{"compound": "trigonal Ni12Si7Ta2", "space_group": "No. 147", "method": "MACE-MPA-0 (machine-learned potential)", "GH [GPa]": 68.89, "VRH-averaged elastic modulus E [GPa]": 183.4, "C11 [GPa]": 273.5, "C12 [GPa]": 121.2, "C13 [GPa]": 159.5, "C33 [GPa]": 207.1}
{"compound": "monoclinic Ba2Bi3Na8Sb", "space_group": "No. 6", "method": "PET-MAD-S 1.6 (machine-learned potential)", "GH [GPa]": 14.02, "VRH-averaged elastic modulus E [GPa]": 34.19, "Hill-averaged Poisson ratio": 0.220, "polycrystalline P-wave velocity [km/s]": 2.974, "polycrystalline shear wave velocity [km/s]": 1.783, "θD^el [K]": 184.1}
{"compound": "tetragonal NbPt3Ta", "space_group": "No. 99", "method": "PET-OMat-S (machine-learned potential)", "GH [GPa]": 73.01, "VRH-averaged elastic modulus E [GPa]": 197.7, "C11 [GPa]": 275.4, "C12 [GPa]": 239.6, "C13 [GPa]": 155.4, "C33 [GPa]": 374.3}
{"compound": "monoclinic Cd4O8SiSn", "space_group": "No. 10", "method": "MACE-MPA-0 (machine-learned potential)", "GH [GPa]": 45.41, "VRH-averaged elastic modulus E [GPa]": 122.8, "Hill-averaged Poisson ratio": 0.353, "polycrystalline P-wave velocity [km/s]": 5.347, "polycrystalline shear wave velocity [km/s]": 2.550, "θD^el [K]": 369.9}